First-principles data

| Crystal | Symmetry | Functional | Remark | Formation energy referenced to the Pmn21 phases of MgHgSe2 and MgHgS2 [meV atom⁻¹] |
|---|---|---|---|---|
| Mg2Hg2Se3S | Pm | HSE06 | doubtful: it includes the strain energy of another functional's geometry | 14.35 |